Pb2ZnReO6 in I4/m by r²SCAN -> lattice parameter a 5.561 angstrom, unit-cell parameter c 8.218 angstrom, volumetric mass density 9.957 g/cm^3, mean distance to the closest neighbouring atom 2.079 angstrom